Simulation summary

hexagonal-diamond Ge in P63/mmc; HSE03; theoretical band gap: 0.27 eV